1. 4H-silicon carbide, interstitial Fe atom, 4H polytype, charge 0, spin 1, about C3v symmetry, nucleus: C with 4 Si at 1.81 to 1.96 Å and 1 Fe at 2.05 Å, 2.05 Å from the atom with the most spin, mean of 3 alike: HSE06 principal ¹³C hyperfine coupling constant of smallest magnitude 1.77 MHz, intermediate-magnitude principal value of the ¹³C hyperfine tensor -2.04 MHz, ¹³C hyperfine tensor eigenvalue with the largest absolute value -4.16 MHz, core-polarization contribution to the ¹³C isotropic hyperfine coupling constant -0.58 MHz